First-principles data

Within r2SCAN, a Zn atom (bonded to 4 O; 3.98 Å from the defect) at interstitial H (charge -1; as a hydroxyl; nearest metals Ga at 2.4 Å, Ga at 2.5 Å, Zn at 2.5 Å, Zn at 3.2 Å and In at 3.4 Å) in amorphous InGaZnO4 of low density (4.75 g/cm³) (remark: such values missed their lab check; a learned potential made the glass; metals trap two of the electrons, and in HSE06 such forms are almost never as stable as charge +1; includes a lasting rearrangement of the glass) is found to have a ⁶⁷Zn NQCC (C_Q) of 21.4 MHz and a quadrupolar asymmetry parameter η_Q of 0.45.
A Zn atom (bonded to 4 O; 3.66 Å from the defect) at an O vacancy holding one H (charge -1; as H on metal; the missing O was bonded to 3 In; nearest metals In at 1.9 Å, In at 2.2 Å, In at 2.4 Å, In at 2.5 Å and Ga at 3.6 Å) in a-InGaZnO (In:Ga:Zn = 5:1:6) was studied in LAK on r2SCAN geometries (remark: such values missed their lab check; a learned potential made the glass; it may ionize in a larger cell; metals trap two of the electrons, and in HSE06 such forms are almost never as stable as charge +1; includes a lasting rearrangement of the glass), where its ⁶⁷Zn NQCC (C_Q) equals 14.8 MHz.